Relaxed structures from a DFT study of Au on Ge's site at the 30° Shockley partial in Ge (Fd-3m)

They can include metastable forms and reference structures, such as a clean host or a free molecule. Learned potentials proposed many of the starting structures, and made any amorphous part.

The defect in the dipole's cell (AuGe575, charge -1), relaxed in r2SCAN:
576
Lattice="21.4749 -19.7064 0.976 20.3655 19.7064 -0.8394 0 0 16.0607" pbc="T T T"
Ge 12.511 9.429 -0.345
Ge 28.773 10.246 -0.274
Ge 17.224 6.15 -0.166
Ge 26.499 6.955 -0.18
Ge 19.523 9.421 -0.154
Ge 26.473 9.406 -0.195
Ge 14.848 10.25 -0.224
Ge 14.865 12.724 -0.211
Ge 17.281 3.69 -0.094
Ge 24.252 3.681 -0.072
Ge 24.192 6.136 -0.132
Ge 19.547 6.962 -0.135
Ge 21.844 10.236 -0.147
Ge 21.848 12.695 -0.12
Ge 17.208 13.533 -0.135
Ge 24.165 13.512 -0.144
Ge 17.26 15.998 -0.059
Ge 24.202 15.97 -0.079
Ge 21.947 2.859 -0.05
Ge 19.609 16.812 -0.031
Ge 19.748 -0.417 0.087
Ge 15.2 0.405 0.073
Ge 22.047 0.403 0.067
Ge 12.936 -0.43 0.153
Ge 12.969 -2.902 0.286
Ge 26.89 -2.872 0.266
Ge 29.303 -6.981 0.416
Ge 31.615 -3.651 0.417
Ge 10.746 -6.305 0.462
Ge 31.622 -6.125 0.509
Ge 10.74 -3.898 0.459
Ge 8.41 -7.028 0.586
Ge 6.14 -2.897 0.701
Ge 33.9 -2.724 0.679
Ge 6.205 -0.411 0.877
Ge 3.95 0.426 0.974
Ge 41.293 -0.422 1.115
Ge 39.01 0.418 1.16
Ge 4.235 2.885 1.202
Ge 6.604 3.686 1.281
Au 34.279 -0.38 1.372
Ge 6.649 6.153 1.366
Ge 34.574 3.733 1.51
Ge 34.582 6.179 1.543
Ge 8.997 6.941 1.577
Ge 11.343 10.281 1.632
Ge 13.712 6.14 1.742
Ge 29.967 6.995 1.685
Ge 29.946 9.437 1.701
Ge 9.602 -0.654 1.794
Ge 11.437 2.811 1.752
Ge 32.298 2.867 1.775
Ge 13.756 3.673 1.83
Ge 27.673 6.143 1.815
Ge 16.04 6.967 1.824
Ge 16.024 9.433 1.796
Ge 18.355 10.245 1.848
Ge 25.315 10.224 1.821
Ge 25.312 12.675 1.843
Ge 18.461 2.864 1.938
Ge 25.427 2.859 1.936
Ge 20.774 3.681 1.945
Ge 27.724 3.687 1.879
Ge 20.715 6.138 1.882
Ge 23.029 6.954 1.875
Ge 23.002 9.409 1.857
Ge 18.365 12.709 1.873
Ge 20.695 13.522 1.896
Ge 25.56 0.402 2.029
Ge 20.745 15.981 1.967
Ge 23.071 16.805 1.953
Ge 16.289 -0.42 2.134
Ge 23.257 -0.42 2.064
Ge 30.113 -0.401 2.075
Ge 11.751 0.383 2.133
Ge 18.588 0.408 2.092
Ge 18.769 -16.812 2.191
Ge 21.089 -15.985 2.172
Ge 21.141 -13.526 2.249
Ge 21.067 -3.691 2.208
Ge 16.421 -2.877 2.224
Ge 23.379 -2.875 2.212
Ge 16.52 -12.694 2.307
Ge 23.465 -12.71 2.262
Ge 16.522 -10.243 2.332
Ge 23.479 -10.249 2.295
Ge 18.834 -9.422 2.292
Ge 25.807 -9.437 2.34
Ge 18.81 -6.967 2.278
Ge 25.793 -6.974 2.321
Ge 14.171 -6.168 2.347
Ge 21.123 -6.148 2.266
Ge 14.128 -3.713 2.291
Ge 28.08 -3.692 2.318
Ge 28.119 -6.156 2.398
Ge 9.582 -3.012 2.433
Ge 30.395 -2.837 2.37
Ge 30.491 -10.278 2.505
Ge 11.896 -9.466 2.46
Ge 11.881 -7.026 2.481
Ge 32.831 -6.937 2.55
Ge 7.255 -6.221 2.612
Ge 32.294 0.505 2.576
Ge 35.162 -6.086 2.73
Ge 7.277 -3.782 2.654
Ge 35.161 -3.581 2.727
Ge 7.581 0.374 2.8
Ge 37.549 -2.849 2.908
Ge 2.836 -0.428 2.976
Ge 0.555 0.418 3.033
Ge 37.789 -0.381 3.13
Ge 35.557 0.596 3.272
Ge 7.804 2.822 3.269
Ge 35.726 3.007 3.524
Ge 10.178 6.082 3.621
Ge 33.433 7.001 3.572
Ge 10.175 3.585 3.685
Ge 31.12 3.849 3.708
Ge 31.101 6.262 3.7
Ge 12.512 6.945 3.721
Ge 12.512 9.432 3.668
Ge 28.791 10.229 3.738
Ge 17.218 6.144 3.848
Ge 26.511 6.961 3.829
Ge 26.48 9.412 3.818
Ge 14.842 10.272 3.779
Ge 14.848 12.757 3.782
Ge 14.952 2.855 3.882
Ge 28.882 2.872 3.887
Ge 17.274 3.682 3.922
Ge 24.259 3.679 3.939
Ge 24.203 6.135 3.88
Ge 19.542 6.959 3.879
Ge 19.522 9.42 3.857
Ge 21.844 10.236 3.866
Ge 21.855 12.696 3.89
Ge 17.196 13.546 3.873
Ge 24.177 13.512 3.867
Ge 17.236 16.013 3.938
Ge 24.224 15.972 3.929
Ge 28.897 0.4 4.034
Ge 21.955 2.86 3.963
Ge 19.587 16.817 3.982
Ge 19.797 -0.415 4.089
Ge 26.632 -0.422 4.099
Ge 15.077 0.402 4.121
Ge 22.096 0.405 4.069
Ge 22.223 -16.816 4.17
Ge 24.562 -15.987 4.194
Ge 17.669 -15.936 4.232
Ge 17.593 -3.697 4.232
Ge 24.557 -3.698 4.245
Ge 19.896 -2.871 4.204
Ge 12.77 -0.456 4.231
Ge 17.687 -13.493 4.297
Ge 24.621 -13.526 4.274
Ge 19.998 -12.684 4.266
Ge 26.961 -12.715 4.339
Ge 19.999 -10.232 4.297
Ge 22.316 -9.421 4.299
Ge 15.343 -6.976 4.342
Ge 22.292 -6.965 4.284
Ge 17.649 -6.151 4.287
Ge 24.611 -6.156 4.312
Ge 12.971 -2.905 4.308
Ge 26.87 -2.871 4.283
Ge 13.067 -10.273 4.435
Ge 26.986 -10.245 4.363
Ge 15.365 -9.426 4.351
Ge 29.334 -6.945 4.432
Ge 29.325 -9.429 4.484
Ge 10.7 -6.177 4.485
Ge 31.67 -6.077 4.524
Ge 10.684 -3.714 4.49
Ge 31.684 -3.578 4.45
Ge 8.407 -7.028 4.601
Ge 6.185 -2.928 4.706
Ge 34.076 -2.798 4.808
Ge 6.405 -0.461 4.822
Ge 4.105 0.406 4.936
Ge 41.205 -0.417 5.148
Ge 32.277 0.655 5.082
Ge 38.909 0.428 5.205
Ge 4.259 2.876 5.204
Ge 34.452 -0.367 5.26
Ge 6.619 3.679 5.275
Ge 6.66 6.149 5.37
Ge 34.577 3.829 5.536
Ge 34.584 6.25 5.579
Ge 9.004 6.941 5.586
Ge 11.345 10.281 5.647
Ge 32.287 3.017 5.66
Ge 29.96 7.003 5.746
Ge 29.945 9.442 5.742
Ge 11.408 2.792 5.781
Ge 13.74 3.655 5.85
Ge 13.702 6.128 5.76
Ge 27.666 6.15 5.837
Ge 16.032 6.963 5.833
Ge 16.019 9.434 5.798
Ge 25.315 10.22 5.836
Ge 18.466 2.864 5.949
Ge 27.713 3.696 5.884
Ge 20.718 6.138 5.893
Ge 23.031 6.952 5.884
Ge 23.002 9.407 5.869
Ge 18.353 10.243 5.856
Ge 18.366 12.708 5.874
Ge 25.307 12.669 5.863
Ge 20.698 13.522 5.902
Ge 30.231 -0.372 5.988
Ge 25.418 2.863 5.96
Ge 20.778 3.681 5.957
Ge 20.751 15.982 5.967
Ge 23.081 16.808 5.954
Ge 16.327 -0.421 6.098
Ge 23.22 -0.419 6.118
Ge 18.616 0.409 6.074
Ge 25.508 0.407 6.099
Ge 18.757 -16.809 6.222
Ge 21.084 -15.983 6.196
Ge 21.063 -3.69 6.227
Ge 16.425 -2.878 6.23
Ge 23.373 -2.874 6.232
Ge 21.135 -13.523 6.266
Ge 16.534 -12.673 6.323
Ge 23.461 -12.702 6.282
Ge 23.481 -10.241 6.311
Ge 18.838 -9.414 6.311
Ge 18.81 -6.961 6.3
Ge 25.803 -6.962 6.334
Ge 21.121 -6.146 6.286
Ge 14.134 -3.716 6.312
Ge 28.099 -3.666 6.326
Ge 11.58 0.356 6.255
Ge 16.527 -10.228 6.352
Ge 11.897 -9.469 6.448
Ge 25.812 -9.427 6.359
Ge 11.885 -7.032 6.444
Ge 14.177 -6.17 6.354
Ge 28.135 -6.136 6.409
Ge 30.432 -2.81 6.392
Ge 30.495 -10.278 6.519
Ge 32.834 -6.937 6.574
Ge 7.248 -6.229 6.633
Ge 9.55 -3.003 6.581
Ge 7.255 -3.792 6.701
Ge 35.176 -6.133 6.778
Ge 35.21 -3.657 6.845
Ge 2.895 -0.424 6.922
Ge 7.402 0.411 6.92
Ge 37.578 -2.871 6.951
Ge 0.605 0.417 6.989
Ge 37.747 -0.402 7.222
Ge 9.536 -0.65 7.255
Ge 7.769 2.845 7.302
Ge 35.448 0.458 7.369
Ge 35.663 2.923 7.502
Ge 10.169 6.086 7.639
Ge 33.426 7.031 7.608
Ge 10.157 3.591 7.705
Ge 31.156 3.718 7.737
Ge 31.135 6.175 7.724
Ge 12.507 6.943 7.736
Ge 12.513 9.427 7.683
Ge 26.499 6.957 7.849
Ge 26.473 9.408 7.835
Ge 14.852 10.246 7.798
Ge 28.774 10.245 7.755
Ge 14.873 12.718 7.81
Ge 14.968 2.854 7.894
Ge 28.871 2.893 7.897
Ge 17.282 3.69 7.933
Ge 17.225 6.15 7.858
Ge 24.191 6.138 7.898
Ge 19.547 6.962 7.891
Ge 19.523 9.422 7.869
Ge 21.845 10.235 7.879
Ge 21.848 12.694 7.904
Ge 17.216 13.524 7.888
Ge 24.166 13.511 7.882
Ge 24.203 15.968 7.946
Ge 29.055 0.444 7.997
Ge 21.946 2.861 7.981
Ge 24.25 3.684 7.958
Ge 17.275 15.986 7.961
Ge 19.619 16.81 7.996
Ge 19.745 -0.415 8.12
Ge 26.753 -0.412 8.083
Ge 15.203 0.405 8.103
Ge 22.043 0.405 8.102
Ge 22.239 -16.818 8.178
Ge 24.577 -15.991 8.197
Ge 17.584 -3.692 8.25
Ge 19.885 -2.87 8.221
Ge 12.938 -0.431 8.184
Ge 17.619 -15.976 8.253
Ge 17.663 -13.519 8.317
Ge 24.628 -13.529 8.281
Ge 19.982 -12.702 8.284
Ge 26.968 -12.723 8.349
Ge 19.994 -10.243 8.312
Ge 22.314 -9.424 8.315
Ge 22.296 -6.965 8.298
Ge 17.637 -6.147 8.306
Ge 24.619 -6.15 8.325
Ge 24.565 -3.689 8.257
Ge 12.97 -2.903 8.316
Ge 26.887 -2.866 8.296
Ge 26.988 -10.251 8.376
Ge 15.359 -9.425 8.371
Ge 15.332 -6.975 8.362
Ge 29.327 -6.947 8.449
Ge 13.046 -10.234 8.464
Ge 29.325 -9.432 8.498
Ge 10.748 -6.307 8.493
Ge 31.663 -6.088 8.546
Ge 10.741 -3.9 8.489
Ge 31.664 -3.591 8.485
Ge 8.41 -7.029 8.616
Ge 6.141 -2.899 8.728
Ge 34.04 -2.825 8.87
Ge 6.211 -0.413 8.897
Ge 3.958 0.426 8.99
Ge 41.303 -0.424 9.129
Ge 39.021 0.419 9.182
Ge 4.238 2.885 9.23
Ge 6.606 3.686 9.309
Ge 34.272 -0.384 9.385
Ge 6.65 6.153 9.396
Ge 34.57 3.766 9.554
Ge 34.585 6.205 9.586
Ge 8.999 6.94 9.606
Ge 29.958 7.014 9.728
Ge 29.942 9.45 9.74
Ge 11.347 10.271 9.662
Ge 9.601 -0.655 9.822
Ge 11.437 2.809 9.781
Ge 32.266 2.993 9.782
Ge 13.713 6.137 9.771
Ge 27.668 6.153 9.85
Ge 16.042 6.96 9.849
Ge 16.028 9.424 9.82
Ge 13.757 3.671 9.859
Ge 27.716 3.698 9.912
Ge 20.714 6.141 9.912
Ge 23.029 6.955 9.906
Ge 23.001 9.411 9.887
Ge 18.358 10.238 9.874
Ge 25.314 10.225 9.852
Ge 18.372 12.699 9.899
Ge 25.311 12.675 9.873
Ge 20.7 13.516 9.923
Ge 18.461 2.866 9.968
Ge 25.421 2.865 9.969
Ge 20.774 3.683 9.976
Ge 20.752 15.975 9.996
Ge 23.077 16.804 9.98
Ge 23.25 -0.417 10.1
Ge 30.1 -0.392 10.08
Ge 18.587 0.411 10.125
Ge 25.549 0.409 10.069
Ge 18.77 -16.816 10.226
Ge 21.091 -15.986 10.202
Ge 21.064 -3.69 10.237
Ge 23.374 -2.873 10.241
Ge 16.288 -0.418 10.166
Ge 11.75 0.382 10.162
Ge 21.14 -13.527 10.278
Ge 16.526 -12.687 10.343
Ge 23.466 -12.709 10.293
Ge 23.48 -10.247 10.324
Ge 18.835 -9.42 10.323
Ge 18.81 -6.966 10.309
Ge 25.797 -6.969 10.35
Ge 21.122 -6.147 10.297
Ge 14.128 -3.711 10.323
Ge 28.083 -3.681 10.346
Ge 16.42 -2.875 10.256
Ge 16.523 -10.238 10.366
Ge 25.809 -9.433 10.371
Ge 14.171 -6.165 10.38
Ge 28.125 -6.147 10.429
Ge 30.405 -2.824 10.424
Ge 32.258 0.633 10.42
Ge 30.493 -10.28 10.536
Ge 11.894 -9.458 10.504
Ge 11.88 -7.02 10.518
Ge 9.581 -3.012 10.462
Ge 32.841 -6.949 10.589
Ge 7.254 -6.222 10.643
Ge 7.276 -3.782 10.684
Ge 35.191 -6.16 10.787
Ge 7.578 0.372 10.828
Ge 35.235 -3.693 10.856
Ge 37.609 -2.896 10.957
Ge 2.856 -0.43 10.991
Ge 0.583 0.415 11.044
Ge 37.907 -0.437 11.179
Ge 35.648 0.386 11.31
Ge 7.803 2.82 11.299
Ge 35.705 2.872 11.502
Ge 33.437 6.997 11.621
Ge 10.174 3.581 11.714
Ge 10.177 6.078 11.65
Ge 31.098 6.279 11.743
Ge 12.511 6.937 11.75
Ge 12.513 9.421 11.7
Ge 31.112 3.871 11.76
Ge 14.852 10.237 11.815
Ge 28.789 10.233 11.778
Ge 14.87 12.705 11.833
Ge 14.951 2.856 11.913
Ge 28.878 2.884 11.917
Ge 17.218 6.145 11.88
Ge 24.201 6.138 11.913
Ge 19.541 6.96 11.911
Ge 26.508 6.965 11.865
Ge 19.522 9.42 11.89
Ge 26.477 9.416 11.852
Ge 21.844 10.236 11.898
Ge 21.855 12.696 11.923
Ge 17.211 13.514 11.909
Ge 24.176 13.513 11.899
Ge 21.955 2.863 11.996
Ge 17.273 3.683 11.954
Ge 24.259 3.682 11.975
Ge 17.262 15.973 11.994
Ge 24.224 15.972 11.961
Ge 19.604 16.805 12.017
Ge 19.795 -0.412 12.123
Ge 26.65 -0.416 12.124
Ge 22.094 0.407 12.105
Ge 28.921 0.413 12.064
Ge 22.228 -16.818 12.199
Ge 24.565 -15.988 12.222
Ge 19.895 -2.869 12.235
Ge 15.074 0.403 12.153
Ge 17.638 -15.985 12.262
Ge 17.671 -13.528 12.328
Ge 24.622 -13.527 12.303
Ge 19.986 -12.705 12.296
Ge 19.991 -10.246 12.326
Ge 22.31 -9.429 12.328
Ge 22.288 -6.97 12.313
Ge 17.649 -6.151 12.318
Ge 24.609 -6.157 12.34
Ge 17.593 -3.696 12.263
Ge 24.552 -3.698 12.27
Ge 12.97 -2.903 12.339
Ge 26.863 -2.868 12.309
Ge 12.767 -0.455 12.263
Ge 26.961 -12.717 12.369
Ge 26.985 -10.247 12.393
Ge 15.366 -9.425 12.385
Ge 15.343 -6.974 12.374
Ge 13.07 -10.275 12.475
Ge 29.324 -9.434 12.513
Ge 29.332 -6.95 12.463
Ge 10.697 -6.172 12.52
Ge 10.681 -3.709 12.523
Ge 31.686 -3.6 12.491
Ge 8.405 -7.025 12.637
Ge 31.67 -6.094 12.556
Ge 6.184 -2.928 12.737
Ge 34.082 -2.853 12.86
Ge 6.403 -0.461 12.853
Ge 4.102 0.404 12.968
Ge 32.353 0.609 12.997
Ge 41.277 -0.431 13.166
Ge 39.013 0.416 13.217
Ge 4.257 2.874 13.234
Ge 34.511 -0.438 13.32
Ge 6.618 3.675 13.304
Ge 6.657 6.145 13.4
Ge 34.607 3.734 13.554
Ge 34.6 6.181 13.601
Ge 9.002 6.936 13.615
Ge 32.304 2.964 13.668
Ge 11.342 10.269 13.676
Ge 11.405 2.793 13.812
Ge 13.701 6.127 13.793
Ge 29.964 6.996 13.795
Ge 16.023 9.425 13.842
Ge 29.946 9.438 13.78
Ge 13.739 3.655 13.881
Ge 27.719 3.695 13.924
Ge 20.716 6.14 13.926
Ge 27.667 6.149 13.87
Ge 16.033 6.957 13.871
Ge 23.029 6.954 13.918
Ge 23 9.409 13.902
Ge 18.355 10.238 13.894
Ge 25.312 10.222 13.869
Ge 18.371 12.701 13.92
Ge 25.305 12.671 13.896
Ge 20.701 13.519 13.939
Ge 30.286 -0.38 13.989
Ge 18.465 2.866 13.981
Ge 25.424 2.862 13.993
Ge 20.777 3.683 13.989
Ge 20.755 15.979 14.008
Ge 23.083 16.808 13.989
Ge 16.325 -0.421 14.13
Ge 23.233 -0.419 14.146
Ge 18.614 0.41 14.106
Ge 25.528 0.406 14.131
Ge 18.765 -16.819 14.249
Ge 21.085 -15.985 14.223
Ge 21.136 -13.527 14.296
Ge 23.46 -12.705 14.311
Ge 23.478 -10.244 14.34
Ge 18.835 -9.422 14.34
Ge 18.809 -6.967 14.329
Ge 21.121 -6.149 14.315
Ge 14.133 -3.715 14.343
Ge 21.064 -3.692 14.256
Ge 28.083 -3.672 14.345
Ge 16.425 -2.877 14.261
Ge 23.375 -2.875 14.261
Ge 11.575 0.357 14.287
Ge 16.532 -12.692 14.353
Ge 16.525 -10.241 14.38
Ge 25.808 -9.432 14.388
Ge 25.798 -6.966 14.362
Ge 14.176 -6.169 14.386
Ge 28.127 -6.144 14.437
Ge 30.409 -2.828 14.411
Ge 30.491 -10.286 14.55
Ge 11.896 -9.469 14.482
Ge 11.884 -7.031 14.476
Ge 32.828 -6.954 14.609
Ge 9.548 -2.999 14.614
Ge 7.246 -6.225 14.667
Ge 7.253 -3.788 14.734
Ge 35.179 -6.168 14.802
Ge 35.194 -3.708 14.893
Ge 37.574 -2.892 14.975
Ge 2.9 -0.424 14.964
Ge 0.612 0.413 15.035
Ge 7.395 0.411 14.956
Ge 37.855 -0.426 15.189
Ge 9.531 -0.648 15.289
Ge 7.766 2.845 15.334
Ge 35.576 0.313 15.447
Ge 35.681 2.819 15.535
Ge 33.436 7.001 15.623
Ge 10.155 3.592 15.736
Ge 10.168 6.086 15.671
Ge 31.194 3.649 15.784
Ge 31.153 6.125 15.753
Ge 12.505 6.944 15.768
Ge 14.966 2.855 15.925
Ge 28.889 2.879 15.927
Ge 29.104 0.432 16.025
Ge 26.787 -0.417 16.108
Ge 22.235 -16.82 16.209
Ge 24.572 -15.996 16.227
Ge 17.608 -15.992 16.278
Ge 17.663 -13.533 16.346
Ge 24.623 -13.536 16.311
Ge 19.98 -12.707 16.314
Ge 19.993 -10.248 16.343
Ge 22.312 -9.427 16.345
Ge 22.296 -6.967 16.328
Ge 17.637 -6.151 16.334
Ge 17.585 -3.694 16.279
Ge 24.567 -3.691 16.287
Ge 19.887 -2.872 16.251
Ge 26.96 -12.735 16.378
Ge 26.976 -10.267 16.405
Ge 15.359 -9.432 16.398
Ge 15.332 -6.981 16.39
Ge 24.618 -6.152 16.355
Ge 13.05 -10.256 16.483
Ge 29.308 -9.455 16.527
